First-principles data

the gas-phase reaction Co(tmeda)Cl2 → Co(tmeda)Cl + Cl, tmeda: tetramethylethylenediamine; rev-vdW-DF2//PBE0-D3(BJ) (remark: not checked against measurements); Δ_rH(298 K) 379.7 kJ/mol
boron-doped wurtzite AlN (4.17% of cation sites), (0001) film at -1% biaxial strain, one quasi-random Al46B2N48 cell, uniform polarization reversal through the layered hexagonal structure; LDA (remark: not checked against measurements); energy barrier for polarization reversal 479.1 meV per formula unit; energy of the switched state referenced to the as-built state, dopants staying on the same sites 0.0 meV per formula unit
Co(CH2CHCH2)(ads) → Co(CH2CHCH)(ads) + H(ads) on CoSi(100) with mixed Co/Si termination; RPBE//rev-vdW-DF2; E_a from the adsorbed reactant 0.73 eV
fragmentation of adsorbed CCHCHCHC into CHCHC and CHC adspecies on Si-terminated NiSi2(111); harmonic transition-state theory on RPBE//rev-vdW-DF2 (remark: the surface itself rearranges; a lower minimum than the products' lies just after the saddle); log10 of the reverse rate constant in s⁻¹ at 300 °C, per site at unit coverages 3.7
amorphous In-Ga-Zn-O (In:Ga:Zn = 1:3:2), In atom (with a share of the trapped electrons; neighbours O at 2.09, 2.17, 2.25 and 2.40 Å; nearest metal Zn at 2.67 Å; 3.27 Å from the defect) at interstitial H (charge -1; as a hydroxyl; nearest metals Ga at 2.4 Å, Zn at 2.6 Å, In at 2.9 Å, Zn at 3.0 Å and Zn at 3.0 Å); HSE06 on r2SCAN geometries (remark: such values missed their lab check, which had only other elements; a learned potential made the glass; metals trap two of the electrons, and in HSE06 such forms are almost never as stable as charge +1; includes a lasting rearrangement of the glass; the sign means little, as η is near 1); C_Q(¹¹⁵In) -205 MHz; η_Q 0.94
SiI3CH2CHCH2* -> SiI2CH2CHCH2* + I* on PtSi(011) with Si termination, in the b < a < c setting; harmonic transition-state theory on optB88-vdW//rev-vdW-DF2 (remark: the same calculation in rev-vdW-DF2 missed its lab check on barriers; the barrier may be too low, as DFT didn't follow the whole path); log10(k_1/s⁻¹), forward step, T = 200 °C 8.8; log10(k_1/s⁻¹), forward step, T = 300 °C 9.5; log10(k_1/s⁻¹), forward step, T = 400 °C 10.0; log10 of the reverse rate constant in s⁻¹ at 300 °C, per site at unit coverages -2.2; log10 γ at 300 °C, γ = reaction probability per gas-surface collision 0.0
TiSi2 (Cmcm), jump of one host Si atom into a neighboring Si vacancy, 2.51 Å jump with fractional vector 0.5, 0, 0.5, from the 4c Si site whose nearest neighbor is Si at 2.51 Å to an equivalent one; LAK + a wind-force scattering model (remark: the same calculation in r2SCAN missed its lab check; the scattering model may not suit this case; its sign is often wrong in transition metals); electron-wind parameter K = ρZ_wind for I ∥ jump vector, counted negative when the wind drives the atom along the electron flow -147 uOhm cm
uncovered (110) face of molybdenum, surface Mo atom (bonded to 10 Mo, and to N and Ta of the adsorbate; 0.2 Å above the adsorbate-free surface's top heavy atom) beside the adsorbed product of the step Ta(NMe2)5 → Ta(NMe2)4* + NMe2*, coverage 0.89 per nm²; PBEsol ΔSCF on r2SCAN+rVV10 geometries (remark: its lab check passed, but had no case like this; the product may have lower forms); Mo 3d5/2 binding energy (referenced to the Fermi level, calibrated to one measured line) 227.74 eV; E_B(Mo 3d5/2) − E_B(substrate Mo 3d5/2) -0.16 eV
added Al atom in a-SiN:H (H content 20 at.%), charge +2, Fermi level at mid-gap, mean over cells' lowest sites; HSE06 on r2SCAN geometries (remark: not checked against measurements; the glass is a bond-switching model; charge or spin leaves the guest in some cells; the guest binds to a flaw of the glass in some cells); solution energy relative to a free Al atom -1.94 eV
amorphous SiO2 with 4.1 OH per 100 Å² of surface, reaction O-[C4H12NSi]* + Ti(NMe2)4 → O-Ti(NMe2)3* + [C4H12NSi]NMe2 (Ti(NMe2)4 = tetrakis(dimethylamido)titanium) at a full inhibitor layer of bis(dimethylamino)dimethylsilane (bound by SiMe2(NMe2)2 + H* → SiC4H12N* + C2H7N; 2.1 per nm²), 1.45 nm² cell, gas at 10 Pa; transition-state theory on rev-vdW-DF2//r2SCAN+rVV10 (remark: not checked against measurements; an unconfirmed saddle; one patch of a glass that a learned potential made; the slab has a lower form; with estimated vibrations); log10 of the rate constant from the adsorbed state in s⁻¹ at 250 °C -11.3
the gas-phase reaction HN(CH3)2 + Si(O)(OSiH3)2 → Si(OH)(OSiH3)2(N(CH3)2), second reactant: a molecular model of a silanone, which is an Si=O; surface modeled: silica; ωB97X-D3(BJ); net atomic charge on the product's reaction-site Si from Hirshfeld population analysis 0.56 e
In-Ga-O in the amorphous phase (In:Ga at. ratio 3:1), In atom (neighbours O at 2.10, 2.15, 2.15 and 2.21 Å; nearest metal In at 2.90 Å; 4.79 Å from the defect) with the most spin in its sphere at an O vacancy holding one H (charge 0; as H on metal; the missing O was bonded to 2 In and 2 Ga; nearest metals Ga at 2.0 Å, In at 2.3 Å, Ga at 2.4 Å, In at 2.4 Å and Ga at 3.4 Å); HSE06 on r2SCAN geometries (remark: not checked against measurements; a learned potential made the glass; it may ionize in a larger cell; this method's Ga and In couplings were 30 to 70% too small in two measured radicals; the isotropic part lacks core polarization; this form is never the stable one in HSE06); ¹¹⁵In hyperfine tensor average (A_xx + A_yy + A_zz)/3 3980 MHz; principal value of A(¹¹⁵In) with the smallest magnitude 3878 MHz; ¹¹⁵In HFCC (intermediate-magnitude principal component) 3880 MHz; principal hyperfine parameter A_ii of ¹¹⁵In (largest in magnitude) 4183 MHz
fluorinated α-Al2O3(0001) with 10.2 F/nm², reaction Al* + 3 F* + 2 C2H6(g) → Al vacancy + AlF(C2H5)2(g) + 2 HF(g) at a top Al atom (originally bonded to 3 F and 3 O), in a rebuilt form of the surface, 1.37 nm² cell; HSE06-D3(BJ)//r2SCAN+rVV10 (remark: r2SCAN+rVV10 missed its lab check on which materials etch; the starting site has a lower form; the surface has many rebuilt forms, and lower ones may exist); overall reaction energy per removed atom 8.28 eV
cubic ZnSe (F-43m), Li replacing Zn at the coherent twin interface with (111) twin plane, a rotation twin, charge -1; PBEsol on r2SCAN geometries (remark: not checked against measurements); dopant segregation energy at the site closest to the fault plane, taken from the side of the polar fault with the lower dopant energy, negative values meaning segregation is favored -0.004 eV
InGaZnO4 with an amorphous structure, O atom (bonded to 2 In, 1 Ga and 1 Zn; 3.47 Å from the defect) at interstitial H (charge +1; as a hydroxyl; nearest metals Ga at 2.4 Å, Ga at 2.7 Å, Zn at 2.7 Å, Ga at 2.8 Å and Ga at 3.2 Å); r²SCAN (remark: such values missed their lab check; a learned potential made the glass; includes a lasting rearrangement of the glass; the sign means little, as η is near 1); C_Q (e²qQ/h) of ¹⁷O 4.09 MHz; η_Q 0.93
reaction Ti(N(CH3)2)3(Cp)* → Ti(N(CH3)2)2(Cp)* + N(CH3)2* on Al-terminated Al3Ti(110); harmonic transition-state theory on rev-vdW-DF2 (remark: this method missed its lab check on barriers); log10(k_1/s⁻¹), forward step, T = 200 °C 5.7; log10(k_1/s⁻¹), forward step, T = 300 °C 6.7; log10(k_1/s⁻¹), forward step, T = 400 °C 7.5; log10 of the reverse rate constant in s⁻¹ at 300 °C, per site at unit coverages -5.2; log10 γ at 300 °C, γ = reaction probability per gas-surface collision -4.6